| compound | system | functional | remark | stable charge state at the a-Al2O3 VBM [e] | stable charge state at the CBM of amorphous Al2O3 [e] |
|---|---|---|---|---|---|
| oxygen vacancy with incorporated chlorine near the interface between amorphous Al2O3 and the amorphous SiO2 beneath it | z = 1.2 Å into amorphous Al2O3, with z = 0 at interface 1 | TASK | one site in one model; shallow levels aren't counted; includes a wider rearrangement of the stack | 1 | -1 |